Computed values

ordered In0.5Ga0.25Sc0.25N [P3m1] by MACE-MPA-0+D3(BJ) (machine-learned potential) => mean atomic volume 14 Å³/atom
Ta2Nb2CN3 [I4/mmm], at 5 GPa by GGA-PBEsol => electronic density of states near the Fermi level (within about 0.2 eV) 0.438 states/eV per atom
W2TiRuO8 [Pm], (001)-plane biaxial strain: +1.5% by LDA => electronic density of states near the Fermi level (within about 0.4 eV) 0.448 states/eV per atom
MnHgSe2 [R3m] by r²SCAN (remark: not the ground state) => total magnetic moment per atom 1.2 μ_B/atom